{"compound": "B8O", "space_group": "Cm", "method": "DFT-r2SCAN", "rms displacement at 298 K (B, a) [Å]": 0.056, "rms displacement at 298 K (B, b) [Å]": 0.056, "rms displacement at 298 K (B, c) [Å]": 0.056, "rms displacement at 298 K (O, a) [Å]": 0.066, "rms displacement at 298 K (O, b) [Å]": 0.047, "rms displacement at 298 K (O, c) [Å]": 0.047}